Calculated properties

Formula  System  Functional  Remark  Result
interstitial H in amorphous In-Zn-O with an In/Zn atomic ratio of 1/2  Fermi level at the conduction band edge, relative to ½H2  r2SCAN meta-GGA  a learned potential made the glass; not checked against measurements; some of its traps are shallow in r2SCAN, and may ionise in a larger cell  formation energy standard deviation among defect sites, charge -1 0.41 eV; width (standard deviation) of the distribution of formation energies over sites for charge -1 (hydride centers only at -1) 0.36 eV
surface decomposition of CH3F* to CH3* + F* on the Al termination of Al3Ta(110)  -  r2SCAN+rVV10//rev-vdW-DF2  the same calculation in rev-vdW-DF2 missed its lab check  reaction barrier measured from the adsorbed reactant 0.52 eV; transition-state level on the energy profile, with the gas-phase reactant as zero 0.20 eV